According to r²SCAN, LaMgN<sub>3</sub>Ni (Pmmn) has a largest atomic moment of 0.70 μB, a magnetisation of 0.29 T, a size of the spin polarisation at Fermi level of 89 % and a lead of parallel spins over the best other order of 18 meV per magnetic atom.
At the r²SCAN level, a (230)-oriented Al<sub>2</sub>CuN<sub>4</sub>P surface (Pc) (remark: may be polar) shows a surface energy of 2.13 J/m².
At the r2SCAN+U level, CoLiMgMn<sub>2</sub>O<sub>8</sub>Zn (Cmc2<sub>1</sub>) shows a swelling with the Li, against the emptied crystal of 3.3 %, a mean voltage for removing all the Li of 4.09 V, a mean binding energy of the Li of 4.09 eV, an energy above rivals with all the Li removed of 39 meV per atom and a largest strain on taking out all its Li of 2.6 %.
At the r2SCAN+rVV10 level, OsTeTh<sub>2</sub> (R-3m) shows a net moment of 0.00 μB per atom.
At the r²SCAN level, the (100) surface of TaNb3Mn8AlSn3 (Pm-3m) shows a surface energy of 1.56 J/m².
At the r²SCAN level, SiW<sub>5</sub> (P4/mmm) shows a shear modulus of 89.6 GPa and a Young's modulus of 244 GPa.
At the r2SCAN+D4 level, moly disulfide (MoS<sub>2</sub>) (P-62c) shows an energy of formation of -0.99 eV per atom. Experiment gives MoS2 (molybdenite, C7, P63/mmc) a formation enthalpy of -276.1 kJ/mol (298.15 K).
According to r²SCAN, FMn<sub>2</sub>N (Pna2<sub>1</sub>) has a net moment of 0.00 μB per atom.
At the r²SCAN level, LaMn3AlN4 (P-1) shows a largest atomic moment of 3.51 μB, a magnetisation of 0.00 T and a lead of parallel spins over the best other order of -373 meV per magnetic atom.
At the r2SCAN+rVV10 level, LaNbS<sub>6</sub>Sc<sub>2</sub> (P-1) shows a largest atomic moment of 0.40 μB, a magnetisation of 0.00 T and a lead of parallel spins over the best other order of -7 meV per magnetic atom.
At the r2SCAN+rVV10 level, As<sub>2</sub>Mn<sub>5</sub>Pt (Amm2) shows a density of 8.25 g/cm³, an energy above competing phases of 40 meV/atom, a cohesive energy of 4.13 eV/atom and a states at Fermi level of 0.37 per eV per atom.
According to r²SCAN, Sc6Ir2B (C2/m) has an energy of formation of -0.59 eV per atom.
According to diffusion Monte Carlo on cohesion (with LDA's fixed nodes, against r2SCAN), rock salt strontium monotelluride has a correction by diffusion Monte Carlo to the cohesive energy of 0.01 eV per atom.
According to r2SCAN+rVV10, ScTe<sub>2</sub>V (P-3m1) has a volume of 24.0 Å³ per atom.
According to r2SCAN+rVV10, Ca<sub>2</sub>PbPo<sub>3</sub>SnTe (Pmmm) has a net moment of 0.00 μB per atom.
According to PBEsol, the (321) surface of Re3Co (Pm-3n) (no spin) has a surface energy of 3.42 J/m².
At the r²SCAN level, BeF<sub>6</sub>Mn (Cc) (remark: the magnetic order is undecided) shows a largest atomic moment of 2.32 μB, a magnetisation of 0.39 T and a lead of parallel spins over the best other order of -0.1 meV per magnetic atom.
According to r2SCAN+rVV10, O<sub>6</sub>SnSr<sub>2</sub>W (P2<sub>1</sub>) has a volume of 15.2 Å³ per atom.
At the HSE06+D3 level, La<sub>3</sub>MoS<sub>6</sub> (P2<sub>1</sub>/m) shows a calculated least direct gap of 1.22 eV and a density of 5.41 g/cm³.
According to r²SCAN, In<sub>2</sub>Si (Cmcm) has a net moment of 0.00 μB per atom.
At the r²SCAN level, Ca<sub>7</sub>Co<sub>8</sub>LaN<sub>8</sub> (P-4m2) shows a bulk modulus of 106 GPa.
At the r2SCAN+DMFT at 600 K with a fixed double counting, paramagnetic level, HSTi (P-6m2) (double counting: fixed, bands: r2scan, kelvin: 600) shows a paramagnet's gap by DMFT of 0.0 eV, a mass enhancement by DMFT of 1.23, an electronic heat capacity coefficient γ by DMFT, per formula unit of 5.6 mJ/(mol K²), a paramagnet's largest lasting local moment along one axis by DMFT of 0.17 μB and a largest instantaneous local moment along one axis by DMFT of 1.56 μB.
At the a learned potential, on a structure that the potential relaxed and DFT didn't level, La2CoSb3 (P21/m) shows a volume by a learned potential, on a structure that it relaxed and DFT didn't of 27.70 Å³ per atom, a formation energy by a learned potential, on a structure that it relaxed and DFT didn't of -0.925 eV per atom and an energy above rivals by a learned potential, on a structure that it relaxed and DFT didn't of 102 meV per atom.
According to r²SCAN, AgNbO<sub>4</sub>Pd (Imma) has a net moment of 0.00 μB per atom.